{"formula": "ordered AlSe0.5S0.5", "case": "two-dimensional structure, parallel-stacked bilayer, Se on top of Al", "xc": "BLYP+D3", "remark": "doubtful", "E_vac − E_CBM [eV]": 3.5}
{"formula": "ordered In0.5Ga0.5S", "case": "two-dimensional structure, bilayer, 180° twist, S on top of S", "xc": "PBE+D3(BJ)", "remark": "doubtful", "E_vac − E_CBM [eV]": 4.9}
{"formula": "Y2Te2Se", "case": "two-dimensional structure, bilayer, 180° twist, Te on top of Te", "xc": "PBE+D3(BJ)", "E_vac − E_CBM [eV]": 5.0}
{"formula": "Si3H", "case": "two-dimensional structure, bilayer, 180° twist, H above a hollow site", "xc": "rev-vdW-DF2", "E_vac − E_CBM [eV]": 3.9}